Computed values

NaMn2CuP2 (No. 129); r2SCAN; maximum local magnetic moment: 3.70 μB; magnetization: 0.00 T; magnetic energy difference ΔE = E_other − EFM (lowest-energy other order): -462 meV per magnetic atom
RbEuTa2O7 (No. 123); r2SCAN; maximum local magnetic moment: 6.23 μB; magnetization: 0.42 T; magnitude of the spin polarisation P at the Fermi energy: 100 %
MoRuB (No. 189); r2SCAN; maximum local magnetic moment: 0.20 μB; magnetization: 0.13 T; magnitude of the spin polarisation P at the Fermi energy: 5 %; magnetic energy difference ΔE = E_other − EFM (lowest-energy other order): 1 meV per magnetic atom
CuV2O4 (No. 227); r2SCAN; maximum local magnetic moment: 1.30 μB; magnetization: 0.49 T; magnitude of the spin polarisation P at the Fermi energy: 100 %; magnetic energy difference ΔE = E_other − EFM (lowest-energy other order): 22 meV per magnetic atom
UCo3NiB (No. 191); r2SCAN; maximum local magnetic moment: 1.97 μB; magnetization: 0.05 T; magnitude of the spin polarisation P at the Fermi energy: 45 %
KAgFe2Te4 (No. 3); r2SCAN+rVV10; maximum local magnetic moment: 3.32 μB; magnetization: 0.00 T; magnetic energy difference ΔE = E_other − EFM (lowest-energy other order): -280 meV per magnetic atom
Y2Co9Ni8 (No. 166); r2SCAN; maximum local magnetic moment: 1.91 μB; magnetization: 0.94 T; magnitude of the spin polarisation P at the Fermi energy: 57 %; magnetic energy difference ΔE = E_other − EFM (lowest-energy other order): 114 meV per magnetic atom
Ni3Fe3Se5S3 (R3m); r2SCAN; maximum local magnetic moment: 3.44 μB; magnetization: 0.01 T; magnitude of the spin polarisation P at the Fermi energy: 65 %; magnetic energy difference ΔE = E_other − EFM (lowest-energy other order): -88 meV per magnetic atom